Y3As2Te (P-3m1) / r²SCAN+rVV10 / bulk modulus B0: 78 GPa
A15 Ti3Pd (111) / r2SCAN meta-GGA / surface energy: 2.07 J m⁻²
LaCo3Ga2 (P6/mmm) / r2SCAN meta-GGA / net transport spin polarization along the majority-spin direction: 0.00 % / ħω_p (minimum over directions): 1.71 eV / largest principal value of the plasma frequency tensor: 2.33 eV / ρλ: 26.3 10⁻¹⁶ Ω m² / ρ0λ along the optimal transport axis: 17.5 10⁻¹⁶ Ω m² / resistivity–mean free path product along the least favorable axis: 35.1 10⁻¹⁶ Ω m²
ordered W0.75Mo0.25 (331) (Fm-3m, no. 225) / r2SCAN meta-GGA / surface energy: 3.63 J m⁻²